We ran RPA+ on HSE06's orbitals on diffusion of interstitial Zn in orthorhombic Si2N2O (net charge 0) (remark: this method missed its lab check) and found that its barrier height for migration in the [0 0 1] direction is 0.48 eV.
We ran r2SCAN on a vacancy of S next to a vacancy of S in 2H-WS2 (P63/mmc) and found that its lowest energy found at a separation of 4.44 Å relative to the nearest-neighbor pair (charge state 0) is 0.34 eV and its lowest energy found at a separation of 4.74 Å relative to the nearest-neighbor pair (charge state 0) is 0.23 eV.
When Li on Ca's site in BaCa5Te6 (C2/m) (site 2d at 0 0.5 0.5) is calculated with r²SCAN+rVV10 with HSE06 band edges (remark: further charges may be stable), the (0/-) level relative to the valence band maximum is 0.10 eV and the (0/-) level's depth below the conduction band minimum is 2.16 eV.
We ran r²SCAN with HSE06 band edges on Se on the Ge site (Se_Ge) in Ag2BeGeSe4 (No. 82) (remark: further charges may be stable) and found that its (0/-) level relative to the valence band maximum is 1.27 eV, its (0/-) level's depth below the conduction band minimum is 0.43 eV, its (-/2-) level relative to the valence band maximum is 1.55 eV and its (-/2-) level's depth below the conduction band minimum is 0.14 eV.
We ran HSE06 on the C8H40N4O16P4(0 0 1) surface (No. 14) (terminated by H (out of HO) over H, C (out of CH2O), 2 H, H (out of HN), a half layer of C, N (out of HN), 2 H, H2O (out of CH2O), O, O (out of HO) and O, from the bulk band edges) and found that its electron affinity χ is -1.2 eV.
When C incorporated on the P sublattice (C_P) in Ca2CuZn2P3 (No. 194) (4f site at (1/3, 2/3, 0.07), at the chemical potential limit minimizing the defect formation energy) is calculated with r²SCAN with HSE06 band edges, the energy of defect formation with the Fermi level at the gap centre is 1.60 eV.
We ran r2SCAN on the BaNb2O6(1 2 0) surface (No. 55) (terminated by a half layer of BaO2 over O) and found that its E − E_VBM of occupied surface states is 0.22 eV and its tensile surface stress τ averaged over in-plane directions is 1.2 N/m.
We ran HSE06 on C incorporated on the O sublattice (C_O) in cristobalite-like BPO4 and found that its (2+/+) level relative to the valence band maximum is 2.13 eV, its (2+/+) level's depth below the conduction band minimum is 7.39 eV, its (+/0) level relative to the valence band maximum is 3.07 eV, its (+/0) level's depth below the conduction band minimum is 6.44 eV, its (0/-) level relative to the valence band maximum is 5.45 eV and its (0/-) level's depth below the conduction band minimum is 4.06 eV.
We ran r2SCAN on an isolated As solute atom in CoNi3Si4 (No. 11) (remark: it replaces Si; with a chemical potential of -0.31 eV for the replaced atom) and found that its enthalpy of solution from the pure element is 0.30 eV.
We ran r²SCAN+rVV10 with HSE06 band edges on vanadium incorporated on the Mg sublattice in ordered Mg0.75Zn0.25Te (No. 215) and found that its no-phonon line energy for electron trapping by the defect in charge state +1 is 1.61 eV, its Franck–Condon relaxation energy on electron trapping by the +1 charge state is 0.30 eV, its ⟨ħω⟩ (e⁻ capture, initial q = +1) is 22 meV, its lower-bound estimate of the Huang–Rhys parameter S for electron trapping in charge state +1 is 13.7, its classical ΔEb for nonradiative electron capture at charge +1 is 1.46 eV and its Eem (radiative e⁻ capture, initial charge +1) is 1.31 eV.
When the (010) surface of SrMg4Ga (Cmcm) (ending in Mg over Sr) is calculated with r2SCAN, the work function is 3.1 eV.
When Na on Ca's site next to a vacancy of Ca in CaF2 (Fm-3m) is calculated with r2SCAN (remark: Na_Ca–v_Ca(-3) may not be converged), the binding energy (Na_Ca′ + V_Ca′′ ⇌ (Na_Ca-V_Ca)′′′, energy cost of separating the pair) is -1.05 eV.
We ran r²SCAN+rVV10 with HSE06 band edges on an interstitial H atom (H_i) in ordered In0.5Al0.5Sb (No. 122) (in the growth limit that most favours this defect) and found that its energy of defect formation with the Fermi level at the gap centre is 1.73 eV.
We ran r2SCAN on the (10-11) surface of SrTiO3 (R-3c) (ending in half a plane of SrO over O) and found that its tensile surface stress τ averaged over in-plane directions is -0.8 N/m.
We ran r2SCAN on the (112) surface of Ba2Cu3AuSb4 (P-4m2) (ending in CuSb over Ba2CuAuSb2) and found that its tensile surface stress τ averaged over in-plane directions is 0.5 N/m.
We ran r²SCAN with HSE06 band edges on Te vacancy in Be2TeSe (I-42d) (in the growth that favours it most) and found that its energy of defect formation with the Fermi level at the gap centre is 3.42 eV.
When As on Si's site in HP2-SiS2 (P21/c) (site 4e at 0.2 0.13 0.66) is calculated with r²SCAN with HSE06 band edges, the ZPL position for hole capture by a center of charge -1 is 2.13 eV, the Franck–Condon relaxation energy on hole trapping by the -1 charge state is 0.53 eV, the average phonon energy ⟨ħω⟩ for hole trapping at a defect of charge -1 is 37 meV, the lower bound on the Huang–Rhys factor S for hole capture in charge state -1 is 14.3, the classical hole capture barrier (q = -1) is 1.23 eV and the luminescence peak if a centre of charge -1 captures a hole radiatively is 1.61 eV.
We ran r²SCAN+U on MnInO3 (No. 194) and found that its first-neighbor distance r(Mn–O) is 1.91 Å and its first-neighbor distance r(In–O) is 2.20 Å.
We ran r2SCAN on a dilute P solute in A15 V3Ge (Pm-3n) (remark: it replaces Ge) and found that its enthalpy of solution at saturation is 0.09 eV and its volume change ΔV is -4.4 Å³ per solute atom.
We ran r²SCAN+rVV10 on the (010) surface of ScSe5 (Cmcm) (ending in 2 Se over ScSe) and found that its work function is 5.8 eV.
When Sn vacancy in Cs2CdSn3Se8 (P212121) (site 4a at 0.24 0.44 0.32) is calculated with HSE06 (remark: further charges may be stable), the (2+/0) level relative to the valence band maximum is 1.10 eV, the (2+/0) level's depth below the conduction band minimum is 0.92 eV, the (0/2-) level relative to the valence band maximum is 1.69 eV and the (0/2-) level's depth below the conduction band minimum is 0.32 eV.
When diffusion of interstitial Cu in epsilon1-Cu3Ge (No. 59) (path: the easiest) is calculated with r²SCAN on a learned potential's paths, the barrier height for migration is 0.03 eV.
We ran HSE06 on F incorporated on the S sublattice (F_S) in stannite Cu2HgGeS4 (No. 121) and found that its (+/0) level relative to the valence band maximum is 1.08 eV and its (+/0) level's depth below the conduction band minimum is 0.00 eV.
When a Rb vacancy (V_Rb) in Rb2Hg3S4 (No. 72) is calculated with r²SCAN+rVV10 with HSE06 band edges (remark: further charges may be stable), the (0/-) level relative to the valence band maximum is 0.46 eV and the (0/-) level's depth below the conduction band minimum is 2.27 eV.
We ran r²SCAN+rVV10 on the ordered AgGa0.5Al0.5Se2(1 0 1) surface (No. 82) (terminated by Ag over Se, Ag, Se and Ga and, on the other side, terminated by Se over Al) and found that its mean surface energy γ is 0.54 J/m^2 and its directionally averaged mean tensile surface stress f is 0.1 N/m.
When an O–N defect pair (O_As–N_As) in zinc blende GaAs (No. 216) is calculated with r2SCAN, the lowest energy found at a separation of 5.67 Å relative to the nearest-neighbor pair (charge state +1) is 0.16 eV.
When the B1 YN(2 1 0) surface (terminated by YN over YN, from the bulk band edges) is calculated with HSE06, the ionization potential is 3.7 eV.
When the (0001) surface of ZrIr3B4 (P63/m) (ending in ZrIr3B3 over B) is calculated with r2SCAN, the work function is 4.6 eV.
When N on O's site in NaPbB5O9 (P21/c) (site 4e at 0.43 0.63 0.73) is calculated with HSE06, the (3+/2+) level relative to the valence band maximum is 0.08 eV, the (3+/2+) level's depth below the conduction band minimum is 5.86 eV, the (2+/+) level relative to the valence band maximum is 0.78 eV, the (2+/+) level's depth below the conduction band minimum is 5.16 eV, the (+/0) level relative to the valence band maximum is 1.02 eV and the (+/0) level's depth below the conduction band minimum is 4.93 eV.
We ran r2SCAN on Ta migration by the interstitial mechanism in HfZrO4 (Pc) (ordered ferroelectric, charge +2, unpaired electrons: 1) and found that its ΔEm ([0 0 1] direction) is 2.38 eV and its diffusion barrier in the (0 1 0) plane (upper limit) is 2.42 eV.
We ran HSE06 on a vacancy–Sn defect pair (V_Ga–Sn_In) in InGaZnO4 (No. 10) (ordered mixed crystal) (remark: v_Ga can rearrange into a lower defect) and found that its binding energy (Fermi level at the conduction band minimum, energy cost of separating the pair) is 1.04 eV.
We ran r2SCAN on the ordered Cu2Cd0.5Zn0.5SnS4(1 1 0) surface (No. 111) (terminated by Cu4S4 over CdZnSn2S4) and found that its work function is 5.7 eV.